Simulation summary

At the r²SCAN level, Cs2AgCuF6 (space group No. 139) shows a convex hull distance ΔE_hull of 0.0 meV per atom, a cohesive energy of 3.58 eV atom⁻¹ and a density of 5.61 g cm⁻³. At the r²SCAN level, SrCaAu2In4 (space group No. 38) shows a second-order elastic constant C44 of 24.5 GPa, a second-order elastic constant C55 of 34.2 GPa and a second-order elastic constant C66 of 51.2 GPa.